HSE06 ΔSCF on r²SCAN+rVV10 geometries gives a surface Hf atom (bonded to 6 O, and to O of the adsorbate; 1.6 Å below the adsorbate-free surface's top heavy atom; one of 2 alike) beside the adsorbed product of the step O-H* + Si(OEt)4 → O-Si(OEt)3* + EtOH on ($\bar{1}$11)-oriented monoclinic HfO$_{2}$ after surface hydroxylation (2.3 × 10¹⁴ terminal and 2.3 × 10¹⁴ bridging OH groups/cm²) (adsorbed at an areal density of 0.76/nm²) (remark: its lab check passed, but had no case like this; the product may have lower forms; less sure for a transition metal in a compound) a Hf 4f7/2 chemical shift referenced to the substrate's own Hf 4f7/2 line of 0.20 eV.